[optB88-vdW] SnGe2As3 (Cm, monoclinic): mixing energy relative to GeAs and SnAs in the C2/m structure = 14.15 meV/atom